Relaxed structures from a DFT study of vanadium (V, which isn't a vacancy) on Si's site next to a vacancy of Si in SiC (P63mc)

They can include metastable forms and reference structures, such as a clean host or a free molecule. Learned potentials proposed many of the starting structures, and made any amorphous part.

A periodic cell (C200Si198V, charge -3), relaxed in HSE06:
399
Lattice="15.3638 0 0 -7.6819 13.3055 0 0 0 20.1123" pbc="T T T"
Si -0.001 0 0.002
Si 3.072 0 0.002
Si 6.145 -0.001 0.001
Si 9.219 0 0
Si 12.291 0.001 0.002
Si -1.538 2.664 0.005
Si 1.534 2.662 0
Si 4.608 2.662 0.001
Si 7.682 2.662 -0.001
Si 10.755 2.663 0.002
Si -3.073 5.324 0.007
Si -0.004 5.324 0.006
Si 3.071 5.324 0.001
Si 6.146 5.324 0.001
Si 9.22 5.323 0.002
Si -4.607 7.981 0.007
Si -1.539 7.982 0.007
Si 1.534 7.984 0.004
Si 4.609 7.984 0.002
Si 7.683 7.983 0.002
Si -6.146 10.643 0.002
Si -3.074 10.644 0
Si 0.001 10.644 0.001
Si 3.072 10.645 0.002
Si 6.145 10.644 0.002
C 3.071 0 1.884
C 6.144 0 1.883
C 9.217 -0.001 1.882
C 12.29 0 1.885
C 15.362 0 1.884
C -1.539 2.664 1.887
C 1.535 2.66 1.88
C 4.607 2.661 1.883
C 7.679 2.661 1.88
C 10.753 2.66 1.882
C -0.005 5.323 1.887
C 3.072 5.324 1.881
C 6.143 5.323 1.883
C 9.216 5.322 1.882
C 12.288 5.322 1.886
C -4.607 7.981 1.888
C -1.54 7.983 1.886
C 1.535 7.984 1.884
C 4.608 7.984 1.886
C 7.681 7.983 1.885
C -6.146 10.644 1.884
C -3.076 10.646 1.877
C 0.001 10.645 1.879
C 3.072 10.644 1.885
C 6.145 10.644 1.886
Si -0.003 1.776 2.518
Si 3.069 1.775 2.518
Si 6.144 1.774 2.517
Si 9.217 1.774 2.516
Si 12.289 1.776 2.521
Si -1.546 4.441 2.538
Si 1.533 4.436 2.515
Si 4.606 4.436 2.517
Si 7.682 4.435 2.516
Si 10.755 4.436 2.531
Si -3.07 7.09 2.547
Si -0.006 7.1 2.529
Si 3.068 7.097 2.52
Si 6.145 7.096 2.519
Si 9.221 7.095 2.522
Si -4.607 9.755 2.52
Si -1.538 9.759 2.52
Si 1.532 9.757 2.521
Si 4.607 9.757 2.519
Si 7.682 9.756 2.519
Si -6.146 12.418 2.518
Si -3.074 12.415 2.518
Si -0.002 12.416 2.518
Si 3.071 12.419 2.518
Si 6.144 12.419 2.518
C 0 1.772 4.402
C 3.069 1.774 4.405
C 6.14 1.773 4.404
C 9.211 1.77 4.398
C 12.288 1.773 4.405
C -1.547 4.438 4.42
C 1.537 4.433 4.392
C 4.604 4.436 4.404
C 7.674 4.433 4.399
C 10.752 4.433 4.402
C -3.069 7.088 4.426
C -0.001 7.101 4.404
C 3.071 7.097 4.407
C 6.144 7.096 4.407
C 9.218 7.095 4.405
C -4.609 9.758 4.402
C -1.538 9.764 4.385
C 1.534 9.757 4.407
C 4.608 9.758 4.407
C 7.681 9.757 4.406
C -6.147 12.417 4.405
C -3.076 12.419 4.404
C -0.002 12.418 4.403
C 3.071 12.418 4.406
C 6.144 12.418 4.407
Si 0 0.002 5.03
Si 3.072 -0.001 5.03
Si 9.212 0 5.031
Si 12.288 0.004 5.033
Si -1.537 2.668 5.035
Si 1.53 2.667 5.033
Si 4.604 2.662 5.029
Si 7.679 2.661 5.028
Si 10.747 2.665 5.034
Si -0.016 5.333 5.035
Si 3.063 5.322 5.034
Si 6.143 5.32 5.03
Si 9.22 5.315 5.034
Si -4.596 7.978 5.039
Si 1.525 7.98 5.04
Si 4.606 7.981 5.033
Si 7.687 7.979 5.034
Si -6.14 10.641 5.031
Si -3.065 10.636 5.038
Si -0.012 10.639 5.039
Si 3.067 10.643 5.033
Si 6.146 10.644 5.031
Si -1.539 13.302 5.029
Si -3.07 5.326 5.149
Si -1.536 7.979 5.098
C 3.068 0.002 6.914
C 6.141 0 6.913
C 10.728 2.615 6.903
C 13.825 2.645 6.903
C 1.532 2.652 6.917
C 4.602 2.662 6.914
C 7.673 2.658 6.912
C 0.162 5.233 6.852
C 3.079 5.327 6.916
C 6.133 5.322 6.912
C 9.175 5.321 6.903
C -4.608 7.986 6.903
C 1.541 7.993 6.918
C 4.61 7.986 6.916
C 7.681 7.984 6.916
C -1.515 8.094 6.883
C 3.075 10.646 6.916
C 6.146 10.643 6.915
C 9.217 10.644 6.912
C -3.085 10.652 6.918
C 0.017 10.662 6.918
C 1.531 13.298 6.913
C 4.607 13.299 6.916
C 7.681 13.3 6.913
C 12.169 5.234 6.955
Si 1.534 0.886 7.542
Si 4.606 0.886 7.539
Si 7.68 0.884 7.539
Si 10.742 0.877 7.542
Si 13.825 0.889 7.543
Si 6.142 3.548 7.539
Si 9.223 3.55 7.532
Si 12.269 3.537 7.524
Si 3.062 3.553 7.541
Si 4.606 6.209 7.542
Si 7.673 6.204 7.541
Si 10.754 6.196 7.524
Si -3.023 8.824 7.527
Si -0.039 8.852 7.531
Si 3.065 8.871 7.543
Si 6.148 8.869 7.543
Si 9.235 8.863 7.541
Si -4.605 11.528 7.539
Si -1.537 11.519 7.535
Si 1.531 11.532 7.541
Si 4.609 11.53 7.543
Si 7.685 11.529 7.542
Si -0.029 3.553 7.552
Si 1.524 6.226 7.553
C 1.539 0.883 9.437
C 4.609 0.888 9.434
C 7.681 0.887 9.434
C 10.741 0.863 9.436
C 13.843 0.859 9.435
C 12.299 3.396 9.382
C 0.002 3.537 9.441
C 3.074 3.547 9.436
C 6.144 3.547 9.434
C 9.222 3.549 9.43
C 1.559 6.21 9.442
C 4.609 6.209 9.437
C 7.658 6.208 9.435
C 10.637 6.288 9.382
C -3.075 8.877 9.434
C 0.012 8.894 9.436
C 3.074 8.871 9.437
C 6.144 8.871 9.435
C 9.207 8.894 9.434
C -4.61 11.536 9.435
C -1.536 11.535 9.434
C 1.538 11.532 9.437
C 4.61 11.527 9.436
C 7.683 11.529 9.435
C -1.433 6.261 9.609
V -2.975 5.371 9.75
Si 12.291 -0.001 10.048
Si 13.823 2.644 10.047
Si 7.69 2.665 10.047
Si 10.768 2.651 10.045
Si 9.222 5.338 10.044
Si -1.527 7.996 10.047
Si 1.526 7.985 10.048
Si 7.686 7.983 10.047
Si 10.749 7.989 10.039
Si -3.071 10.636 10.045
Si -1.536 13.303 10.05
Si 1.533 2.66 10.052
Si 4.609 2.662 10.051
Si 0.015 5.32 10.065
Si 3.075 5.324 10.054
Si 6.141 5.324 10.053
Si 4.607 7.984 10.051
Si -6.146 10.648 10.051
Si 0.002 10.644 10.05
Si 3.071 10.643 10.051
Si 6.147 10.643 10.051
Si -7.678 13.298 10.053
Si -4.608 13.303 10.052
Si 1.534 13.299 10.053
C 3.075 0.001 11.943
C 6.147 0.002 11.942
C 9.217 0.002 11.945
C 12.292 -0.001 11.941
C -1.532 2.656 11.941
C 1.542 2.658 11.946
C 4.612 2.661 11.943
C 7.684 2.662 11.94
C 10.754 2.659 11.94
C -3.068 5.323 11.938
C 3.08 5.32 11.947
C 6.147 5.321 11.944
C 9.218 5.323 11.939
C -4.608 7.988 11.938
C 1.538 7.985 11.944
C 4.611 7.983 11.943
C 7.684 7.984 11.94
C -6.143 10.647 11.944
C -3.071 10.65 11.943
C 3.073 10.645 11.943
C 6.147 10.644 11.942
C 0.001 10.652 11.946
C -7.678 13.304 11.945
C 0.028 5.311 11.965
C -1.531 8.009 11.958
Si -1.552 4.452 12.537
Si 10.786 4.452 12.534
Si -3.063 7.074 12.534
Si -0.001 1.778 12.566
Si 3.074 1.774 12.568
Si 6.15 1.776 12.565
Si 9.225 1.78 12.564
Si 12.293 1.782 12.56
Si 1.541 4.433 12.579
Si 4.613 4.436 12.569
Si 7.692 4.439 12.563
Si -0.007 7.094 12.56
Si 3.071 7.096 12.566
Si 6.15 7.096 12.564
Si 9.229 7.095 12.558
Si -4.603 9.752 12.563
Si -1.535 9.759 12.574
Si 1.533 9.757 12.565
Si 4.61 9.757 12.566
Si 7.686 9.756 12.564
Si -6.143 12.418 12.568
Si -3.071 12.417 12.566
Si 0.002 12.42 12.568
Si 3.074 12.421 12.565
Si 6.147 12.421 12.565
C 0.004 1.774 14.464
C 3.076 1.774 14.464
C 6.148 1.775 14.462
C 9.219 1.775 14.462
C 12.293 1.775 14.461
C -1.529 4.433 14.458
C 1.547 4.431 14.474
C 4.613 4.435 14.465
C 7.683 4.436 14.461
C 10.753 4.434 14.455
C -3.07 7.103 14.457
C 0.002 7.097 14.463
C 3.075 7.096 14.464
C 6.148 7.097 14.462
C 9.221 7.097 14.459
C -4.607 9.76 14.462
C -1.534 9.767 14.471
C 1.537 9.759 14.464
C 4.61 9.758 14.462
C 7.683 9.758 14.462
C -6.143 12.419 14.464
C -3.071 12.421 14.463
C 0.002 12.422 14.465
C 3.074 12.419 14.462
C 6.147 12.419 14.462
Si 0.002 0.002 15.08
Si 3.075 0.001 15.081
Si 6.147 0.002 15.081
Si 9.22 0.003 15.08
Si 12.292 0.004 15.079
Si -1.534 2.668 15.076
Si 1.539 2.661 15.084
Si 4.612 2.662 15.081
Si 7.685 2.663 15.079
Si 10.757 2.669 15.074
Si -3.069 5.324 15.062
Si -0.001 5.32 15.075
Si 3.076 5.322 15.085
Si 6.15 5.322 15.08
Si 9.226 5.321 15.074
Si -4.601 7.981 15.074
Si -1.539 7.984 15.074
Si 1.534 7.982 15.08
Si 4.61 7.983 15.08
Si 7.687 7.982 15.078
Si -6.142 10.644 15.08
Si -3.071 10.646 15.082
Si 0 10.647 15.083
Si 3.073 10.645 15.08
Si 6.148 10.645 15.08
C 0 0 16.97
C 3.073 0.001 16.97
C 6.146 0.001 16.969
C 9.22 0.001 16.969
C 12.292 0 16.969
C -1.536 2.661 16.968
C 1.537 2.66 16.973
C 4.61 2.662 16.97
C 7.683 2.662 16.968
C 10.756 2.662 16.967
C -3.072 5.323 16.962
C 0.002 5.323 16.969
C 3.075 5.324 16.973
C 6.147 5.323 16.969
C 9.219 5.323 16.967
C -4.609 7.984 16.967
C -1.535 7.985 16.968
C 1.538 7.984 16.97
C 4.61 7.984 16.969
C 7.683 7.984 16.968
C -6.145 10.644 16.969
C -3.073 10.646 16.971
C 0.002 10.646 16.972
C 3.074 10.645 16.969
C 6.146 10.645 16.969
Si 1.536 0.887 17.599
Si 4.61 0.887 17.598
Si 7.683 0.888 17.597
Si 10.756 0.89 17.597
Si 13.828 0.89 17.598
Si 3.073 3.549 17.599
Si 6.147 3.549 17.597
Si -0.001 3.55 17.598
Si 9.221 3.55 17.596
Si 12.292 3.552 17.595
Si -1.537 6.209 17.595
Si 1.535 6.21 17.599
Si 4.611 6.21 17.598
Si 7.685 6.209 17.597
Si 10.758 6.209 17.595
Si -3.072 8.869 17.597
Si -0.001 8.869 17.599
Si 3.073 8.871 17.598
Si 6.147 8.87 17.597
Si 9.221 8.869 17.598
Si -4.609 11.531 17.598
Si -1.536 11.531 17.598
Si 1.538 11.533 17.598
Si 4.61 11.533 17.597
Si 7.683 11.532 17.598
C 1.536 0.886 19.489
C 4.609 0.887 19.489
C 7.682 0.887 19.488
C 10.755 0.887 19.488
C 13.827 0.888 19.491
C -0.001 3.549 19.49
C 3.072 3.549 19.489
C 6.145 3.549 19.488
C 9.218 3.549 19.488
C 12.291 3.55 19.488
C -1.538 6.21 19.488
C 1.535 6.21 19.491
C 4.609 6.211 19.489
C 7.682 6.21 19.488
C 10.755 6.209 19.488
C -3.073 8.87 19.489
C -0.001 8.87 19.49
C 3.073 8.871 19.49
C 6.146 8.871 19.49
C 9.219 8.87 19.491
C -4.611 11.532 19.488
C -1.536 11.532 19.488
C 1.538 11.532 19.488
C 4.609 11.532 19.49
C 7.681 11.531 19.489

A periodic cell (C200Si198V, charge -1, net moment 2 μB), relaxed in DD-r2SCAN (15.1% exact exchange):
399
Lattice="15.3472 0 0 -7.6736 13.291 0 0 0 20.0951" pbc="T T T"
Si -0.001 0 0
Si 3.069 0 0.001
Si 6.138 0 0.001
Si 9.208 0 0
Si 12.277 0 0
Si -1.535 2.659 0
Si 1.534 2.658 -0.001
Si 4.603 2.659 0.001
Si 7.673 2.659 0
Si 10.743 2.658 -0.001
Si -3.07 5.317 -0.001
Si -0.001 5.317 0
Si 3.069 5.318 -0.001
Si 6.138 5.317 0
Si 9.208 5.318 -0.001
Si -4.604 7.975 0
Si -1.536 7.974 0
Si 1.534 7.975 0
Si 4.603 7.975 0.001
Si 7.673 7.975 0
Si -6.14 10.633 0
Si -3.071 10.633 -0.001
Si 0 10.633 -0.001
Si 3.069 10.633 0.001
Si 6.138 10.633 0.001
C -0.001 0 1.883
C 3.069 0 1.883
C 6.138 0 1.883
C 9.208 0 1.883
C 12.277 0 1.883
C -1.535 2.658 1.881
C 1.534 2.657 1.878
C 4.604 2.659 1.883
C 7.673 2.659 1.882
C 10.742 2.657 1.879
C -0.001 5.316 1.879
C 3.07 5.318 1.879
C 6.138 5.317 1.883
C 9.206 5.318 1.879
C 12.276 5.316 1.879
C -4.605 7.975 1.881
C -1.536 7.975 1.879
C 1.534 7.975 1.881
C 4.603 7.975 1.884
C 7.672 7.975 1.883
C -6.14 10.633 1.883
C -3.072 10.634 1.879
C 0.001 10.634 1.879
C 3.069 10.633 1.884
C 6.138 10.633 1.884
Si 0 1.774 2.512
Si 3.068 1.773 2.513
Si 6.138 1.772 2.513
Si 9.208 1.773 2.512
Si 12.277 1.773 2.513
Si -1.536 4.432 2.515
Si 1.535 4.43 2.51
Si 4.602 4.431 2.513
Si 7.673 4.431 2.513
Si 10.741 4.43 2.51
Si -3.069 7.088 2.515
Si -0.002 7.088 2.515
Si 3.067 7.088 2.514
Si 6.138 7.089 2.514
Si 9.209 7.089 2.513
Si -4.604 9.747 2.512
Si -1.536 9.748 2.51
Si 1.532 9.746 2.514
Si 4.603 9.747 2.514
Si 7.673 9.747 2.513
Si -6.139 12.405 2.513
Si -3.07 12.404 2.513
Si -0.001 12.404 2.513
Si 3.069 12.405 2.514
Si 6.138 12.405 2.513
C 0 1.772 4.4
C 3.069 1.772 4.401
C 6.138 1.773 4.402
C 9.207 1.771 4.401
C 12.278 1.772 4.401
C -1.537 4.43 4.398
C 1.536 4.428 4.387
C 4.603 4.431 4.401
C 7.672 4.431 4.401
C 10.739 4.429 4.39
C -3.071 7.088 4.398
C -0.001 7.089 4.395
C 3.067 7.089 4.402
C 6.138 7.089 4.403
C 9.207 7.09 4.401
C -4.605 9.748 4.4
C 1.533 9.746 4.402
C 4.603 9.747 4.403
C 7.673 9.747 4.402
C -1.536 9.75 4.387
C -6.139 12.405 4.401
C -3.07 12.405 4.401
C -0.001 12.404 4.401
C 3.069 12.405 4.403
C 6.138 12.405 4.402
Si 0 0.002 5.023
Si 3.07 0.001 5.023
Si 6.138 -0.001 5.023
Si 9.206 -0.001 5.024
Si 12.277 0.001 5.025
Si -1.533 2.663 5.022
Si 1.533 2.665 5.025
Si 4.602 2.659 5.023
Si 7.674 2.659 5.023
Si 10.743 2.662 5.022
Si -3.061 5.322 5.037
Si -0.01 5.323 5.038
Si 3.061 5.315 5.026
Si 6.136 5.316 5.024
Si 9.211 5.316 5.022
Si -4.6 7.975 5.022
Si -1.535 7.964 5.038
Si 1.527 7.971 5.028
Si 4.6 7.973 5.025
Si 7.674 7.974 5.025
Si -6.137 10.633 5.023
Si -3.065 10.629 5.025
Si -0.006 10.628 5.026
Si 3.066 10.631 5.025
Si 6.138 10.633 5.024
C 3.069 0.001 6.907
C 6.138 0 6.907
C -1.53 2.648 6.903
C 1.536 2.649 6.909
C 10.739 2.645 6.907
C 4.603 2.659 6.907
C 7.674 2.659 6.907
C 0.112 5.25 6.855
C 12.143 5.239 6.867
C 3.075 5.32 6.91
C 6.136 5.317 6.907
C 9.194 5.321 6.907
C -4.611 7.985 6.903
C 1.537 7.976 6.909
C 4.603 7.976 6.909
C 7.671 7.978 6.909
C -1.537 8.107 6.855
C -6.142 10.636 6.907
C -3.078 10.639 6.909
C 0.005 10.637 6.91
C 3.07 10.632 6.909
C 6.138 10.633 6.908
C -7.673 13.288 6.907
C 1.533 13.289 6.907
C 4.605 13.288 6.909
Si 1.535 0.886 7.534
Si 4.604 0.887 7.533
Si 7.673 0.886 7.533
Si 10.741 0.881 7.535
Si 13.815 0.884 7.535
Si 3.063 3.548 7.532
Si 6.138 3.545 7.533
Si 9.213 3.548 7.531
Si 12.294 3.537 7.522
Si -0.012 3.563 7.534
Si 1.507 6.204 7.535
Si 4.6 6.202 7.534
Si 7.667 6.204 7.535
Si 10.744 6.221 7.522
Si -3.061 8.842 7.534
Si -0.012 8.837 7.535
Si 3.063 8.858 7.535
Si 6.136 8.861 7.535
Si 9.207 8.865 7.535
Si -4.605 11.52 7.534
Si -1.535 11.513 7.532
Si 1.532 11.516 7.534
Si 4.602 11.517 7.535
Si 7.673 11.519 7.535
C 1.537 0.882 9.427
C 4.605 0.887 9.426
C 7.674 0.887 9.426
C 10.738 0.875 9.427
C 13.821 0.867 9.427
C 0.007 3.532 9.428
C 3.071 3.543 9.426
C 6.139 3.545 9.426
C 9.212 3.547 9.425
C 12.3 3.454 9.407
C 1.529 6.2 9.429
C 4.599 6.203 9.427
C 7.661 6.205 9.427
C 10.676 6.268 9.407
C -3.077 8.874 9.428
C -0.006 8.858 9.429
C 3.064 8.858 9.427
C 6.134 8.861 9.427
C 9.196 8.879 9.427
C -4.607 11.524 9.427
C -1.535 11.522 9.426
C 1.532 11.515 9.427
C 4.601 11.515 9.427
C 7.671 11.518 9.426
C -1.545 6.198 9.652
V -3.054 5.326 9.93
Si 3.07 0.001 10.046
Si 6.139 0 10.045
Si 10.74 2.648 10.049
Si 1.539 2.655 10.045
Si 4.604 2.659 10.045
Si 7.675 2.659 10.044
Si 3.062 5.316 10.045
Si 6.131 5.317 10.047
Si 9.197 5.32 10.049
Si 1.524 7.969 10.045
Si 4.598 7.974 10.046
Si 7.669 7.979 10.046
Si -6.142 10.641 10.048
Si -3.071 10.639 10.045
Si -0.004 10.628 10.045
Si 3.066 10.629 10.046
Si 6.136 10.632 10.046
Si -7.669 13.285 10.048
Si 1.531 13.285 10.047
Si 4.605 13.287 10.046
Si -1.51 2.636 10.051
Si 0.002 5.298 10.053
Si -4.612 8.008 10.051
Si -1.55 7.987 10.053
C 0.002 -0.001 11.934
C 3.07 0.001 11.933
C 6.139 0.002 11.932
C 9.207 -0.001 11.932
C 12.278 -0.001 11.932
C -1.53 2.654 11.935
C 1.538 2.656 11.934
C 4.605 2.659 11.932
C 7.674 2.659 11.931
C 10.741 2.654 11.931
C 0.016 5.309 11.946
C 3.071 5.315 11.933
C 6.137 5.317 11.932
C 9.203 5.318 11.932
C 12.269 5.312 11.946
C -4.606 7.982 11.935
C -1.534 7.993 11.946
C 1.533 7.975 11.933
C 4.602 7.975 11.932
C 7.672 7.976 11.932
C -6.139 10.636 11.934
C -3.07 10.638 11.934
C -0.001 10.636 11.933
C 3.068 10.632 11.932
C 6.138 10.633 11.932
Si -1.531 4.436 12.549
Si -3.064 7.09 12.549
Si 0.003 1.772 12.562
Si 3.071 1.772 12.56
Si 6.139 1.773 12.558
Si 9.208 1.771 12.559
Si 12.279 1.773 12.558
Si 1.539 4.428 12.567
Si 4.603 4.431 12.559
Si 7.671 4.432 12.559
Si 10.74 4.429 12.552
Si -0.003 7.088 12.557
Si 3.067 7.088 12.559
Si 6.137 7.089 12.558
Si 9.209 7.091 12.558
Si 1.532 9.746 12.559
Si 4.603 9.747 12.559
Si 7.673 9.748 12.559
Si -4.604 9.751 12.562
Si -1.535 9.753 12.567
Si -6.138 12.406 12.561
Si -3.069 12.407 12.56
Si 0 12.405 12.559
Si 3.069 12.404 12.558
Si 6.139 12.405 12.559
C 6.139 1.773 14.45
C 9.207 1.772 14.45
C 12.277 1.772 14.449
C -1.534 4.429 14.449
C 7.672 4.431 14.45
C 10.738 4.428 14.45
C -3.071 7.091 14.449
C 6.138 7.089 14.45
C 9.208 7.089 14.45
C 3.069 12.405 14.45
C 0.002 1.772 14.453
C 3.071 1.772 14.451
C 1.539 4.428 14.457
C 4.604 4.431 14.451
C -0.001 7.089 14.451
C 3.069 7.088 14.451
C -4.604 9.75 14.453
C 1.534 9.747 14.451
C 4.604 9.747 14.45
C 7.673 9.748 14.45
C -1.535 9.753 14.457
C -6.138 12.406 14.452
C -3.069 12.407 14.451
C 0 12.406 14.451
C 6.139 12.405 14.45
Si 0 0.001 15.072
Si 3.07 0.001 15.072
Si 6.139 0.001 15.071
Si 9.208 0 15.07
Si 12.277 0.001 15.07
Si -1.534 2.66 15.069
Si 1.536 2.658 15.074
Si 4.605 2.659 15.071
Si 7.673 2.659 15.07
Si 10.742 2.659 15.069
Si -3.07 5.317 15.063
Si 0 5.316 15.069
Si 3.07 5.316 15.073
Si 6.138 5.317 15.07
Si 9.208 5.316 15.069
Si -4.603 7.975 15.069
Si -1.536 7.976 15.069
Si 1.533 7.974 15.07
Si 4.603 7.975 15.07
Si 7.673 7.975 15.07
Si -6.139 10.634 15.072
Si -3.07 10.636 15.074
Si 0 10.635 15.073
Si 3.068 10.633 15.07
Si 6.138 10.633 15.071
C -0.001 0 16.956
C 3.069 0.001 16.956
C 6.139 0.001 16.955
C 9.208 0 16.955
C 12.277 0 16.954
C -1.535 2.658 16.954
C 1.535 2.658 16.957
C 4.604 2.659 16.955
C 7.673 2.659 16.955
C 10.742 2.658 16.954
C -3.07 5.317 16.951
C 0 5.316 16.954
C 3.07 5.317 16.956
C 6.138 5.317 16.955
C 9.207 5.317 16.954
C -4.605 7.975 16.954
C -1.535 7.975 16.954
C 1.534 7.975 16.954
C 4.604 7.975 16.955
C 7.673 7.975 16.954
C -6.14 10.633 16.956
C -3.071 10.634 16.957
C 0 10.634 16.956
C 3.069 10.633 16.955
C 6.138 10.633 16.955
Si 1.534 0.886 17.585
Si 4.604 0.887 17.584
Si 7.674 0.887 17.584
Si 10.743 0.886 17.583
Si 13.812 0.887 17.584
Si -0.001 3.545 17.583
Si 3.069 3.545 17.584
Si 6.139 3.545 17.584
Si 9.208 3.545 17.583
Si 12.277 3.545 17.582
Si -1.536 6.203 17.581
Si 1.534 6.203 17.583
Si 4.604 6.203 17.584
Si 7.673 6.203 17.583
Si 10.743 6.203 17.582
Si -3.07 8.861 17.583
Si -0.001 8.861 17.583
Si 3.069 8.861 17.584
Si 6.138 8.861 17.584
Si 9.208 8.861 17.584
Si -4.605 11.52 17.585
Si -1.535 11.52 17.584
Si 1.535 11.519 17.584
Si 4.604 11.519 17.584
Si 7.673 11.519 17.584
C 1.534 0.885 19.473
C 4.604 0.887 19.474
C 7.673 0.886 19.473
C 10.743 0.886 19.472
C 13.812 0.886 19.473
C -0.001 3.544 19.472
C 3.069 3.545 19.473
C 6.138 3.545 19.473
C 9.208 3.545 19.472
C 12.277 3.544 19.471
C -1.536 6.203 19.47
C 1.534 6.203 19.472
C 4.604 6.203 19.473
C 7.672 6.203 19.472
C 10.742 6.203 19.471
C -3.071 8.861 19.472
C -0.001 8.861 19.472
C 3.069 8.861 19.473
C 6.138 8.861 19.473
C 9.207 8.861 19.473
C -4.606 11.52 19.473
C -1.535 11.52 19.473
C 1.535 11.52 19.473
C 4.604 11.519 19.473
C 7.672 11.519 19.474
